Co4PtNi [P6/mmm, #191] was studied in PET-OMat-S (machine-learned potential), where its bulk modulus K equals 192 GPa.
Within DFT (PBEsol), Mo3Rh [Pm-3n, #223] is found to have a bulk modulus K of 286 GPa.
Within EAM (force field), AgAl8 [I4/mmm, #139] is found to have a bulk modulus K of 86 GPa.
Within PET-OMat-S (machine-learned potential), RhNiCu2 [I-4m2, #119] is found to have a bulk modulus K of 179 GPa.
Co2ZnSi [Cmmm, #65] was studied in DFT (PBEsol) (remark: doubtful: it relaxed to a cell whose proportions differ from the given one's by over 8%), where its bulk modulus K equals 206 GPa.
Co4GaSe8 [F-43m, #216] was studied in PET-OMat-S (machine-learned potential), where its bulk modulus K equals 60 GPa.
NaAg3ZrS4 [P-43m, #215] was studied in DFT (PBEsol), where its bulk modulus K equals 40 GPa.
Eu2Rh2Al8SiGe3 [I4mm, #107] was studied in MACE-MPA-0 (machine-learned potential), where its bulk modulus K equals 77 GPa.